With binary-encounter-Bethe (BEB) theory on G0W0 levels//ωB97X-D3(BJ), we obtain for gaseous Mo(CO)3(NH3) (name: amminetricarbonylmolybdenum) (remark: not checked against measurements) a total electron-impact ionization cross section at 50 eV of 18.9 Å², a total electron-impact ionization cross section at 70 eV of 20.1 Å², a total electron-impact ionization cross section at 100 eV of 19.9 Å², a total electron-impact ionization cross section at 200 eV of 16.3 Å², a total electron-impact ionization cross section at 500 eV of 9.80 Å² and a total electron-impact ionization cross section at 1000 eV of 6.01 Å². Calculations on the reaction HCN* → CN* + H* on Si-terminated Mo3Si(110) precovered with 17.7 Si per nm² (1.35 nm² cell) with r²SCAN+rVV10//rev-vdW-DF2 (remark: the same calculation in rev-vdW-DF2 missed its lab check on clean surfaces' barriers; the surface itself rearranges; the search may have missed a lower arrangement of the layer; the clean surface was searched harder than the layer; the saddle is mainly another motion than the bond's breaking) yield a change in apparent activation energy relative to the clean surface, both measured from the gas phase of 0.41 eV. Calculations on V_C near the interface of Al₂O₃ on the 4H polytype of SiC, (0001) face (1.4 Å into the 4H-SiC from interface 1, the Si face, (0001), of 4H-SiC against Al2O3, at a site bonded to 4 Si) with r²SCAN (remark: one site in one model; one charge is only metastable; the same calculation in HSE06 missed its lab check) yield a trap energy ET − EV for the 0/-1 transition, with EV of 4H-SiC of 2.61 eV. With HSE, we obtain for Ca on Ga's site next to Cd on Ga's site in wurtzite GaN (space group P63mc) (charge +1, spin 3/2, about C1 symmetry, nucleus: Ga with 4 N at 1.91 to 1.95 Å, 4.09 Å from the atom with the most spin) (remark: a state with opposed spins is lower; the ground state is unsure; the isotropic part lacks core polarization) an A_iso(⁶⁹Ga) of -33.1 MHz and a Ga-69 dipolar hyperfine constant A_dip (A∥ = A_iso + 2A_dip) of 0.42 MHz. With r²SCAN with half a core hole, we obtain for an O atom (neighbours Ga at 1.87 Å (which has 4 O), Zn at 1.94 Å (4 O), Zn at 2.02 Å (4 O), Zn at 2.06 Å (4 O)) in amorphous gallium-zinc oxide (1:2 Ga:Zn) (defect-free, quenched sample 6, 1 eV broadening, energy scale calibrated to ZnO's measured peak) (remark: such values missed their lab check; a learned potential made the glass) an O K-edge XANES onset energy at σ = 0.25 Mb of 532.87 eV, an O K-edge XAS centroid (528–548 eV) of 538.96 eV, an E_peak (O K-edge XAS, peak 1 of 3) of 535.7 eV, a position of the 2nd of 3 oxygen K-edge absorption peaks of 538.1 eV and an O K-edge absorption peak energy (3rd of 3 peaks) of 546.9 eV. With r²SCAN molecular dynamics, we obtain for the recoil ejection of WO from the surface of initially clean W(110) surface with O at a coverage of 1.2 × 10¹⁴ cm⁻² (kick along the outward normal to the group WO as a whole with ligands that it shared with its neighbours, which has 10 W-W and 2 O-W bonds to the surface and whose W lies 1.16 Å below the highest atom, 0.85 nm² cell at 0 K, one trajectory after a recoil of 11.56 eV, the departing fragment being the kicked atoms with any ligands that hung on them, less any that have broken away) a force pulling the departing fragment back at t = 192.46 fs of 2.19 eV/Å, a force pulling the departing fragment back at t = 267.45 fs of 2.57 eV/Å and a force pulling the departing fragment back at t = 366.45 fs of 1.86 eV/Å. With r²SCAN, we obtain for the recoil ejection of O from the surface of bare m-ZrO₂(1̄11) surface (kick 50° from the outward normal at a random open azimuth to the O atom, which has 2 O-Zr bonds to the surface and is outermost, 1.33 nm² cell at 0 K) a mean length of its O–Zr bonds with the surface prior to the kick of 1.98 Å, an atoms-in-molecules (AIM) charge on the kicked O before the impulse of -1.20 e and an average net atomic charge (Bader) per Zr atom bonded to it before the recoil is applied of 2.62 e. Calculations on an intermediate of the gas-phase protolysis Ti(N(CH3)2)2Cl2 + N2H4 → Ti(N(CH3)2)2(NH2NH)Cl + HCl (singlet, whose only reacting bonds are the old H-N and the new Ti-N) with ωB97X-D3(BJ) yield a r_Ti–Cl (bond cleaved in the reaction) of 4.03 Å, a Mayer bond index of the Ti-Cl bond that the reaction cleaves of 0.00, a r_H–N (bond cleaved in the reaction) of 1.06 Å, a Mayer bond index of the H-N bond that the reaction cleaves of 0.82, a r(Ti–N) for the bond made in the reaction of 2.10 Å and a Mayer bond order of the new Ti–N bond made by the reaction of 1.06. With HSE06 at r²SCAN's lattice, we obtain for a nitrogen–silicon defect pair (Nᵢ–Si(Al)) in aluminium nitride (charge 0, Cs symmetry, local vibrational mode: the 2nd highest of 2) (remark: may lie within the host's longitudinal optical band) a harmonic vibrational frequency of 917 cm-1. With r²SCAN, we obtain for ZrB2 (space group P6/mmm) (AlB2-type structure, in tension along [10-10], other stresses relaxed) (remark: not checked against measurements) an engineering tensile strain at peak stress of 10 %. With PBEsol ΔSCF on r²SCAN+rVV10 geometries, we obtain for a surface S atom (bonded to Ge, and to Zn of the adsorbate; 0.1 Å below the adsorbate-free surface's top heavy atom) beside the adsorbed product of the step S-H* + ZnEt2 → S-ZnEt* + C2H6 on (SH + H)/Ge(100)-(2×1) (one pair per dimer, all SH on one side of the row) (coverage 0.78 per nm²) (remark: its lab check passed, but had no case like this; the product may have lower forms) an EB(S 2p3/2) (adsorbate-free surface E_vac = 0, calibrated to one experimental line) of 166.12 eV. Calculations on tungsten at an interstitial site (Wᵢ) in LiNbO3-type lithium metatantalate (with the pure elements as reservoirs) with HSE (remark: a lower state may be missing; an unsure finite-size correction; the guest may have taken a host atom's site; a hybrid suits this metal reservoir poorly; not checked against measurements) yield a formation energy with the Fermi level at midgap of -1.77 eV.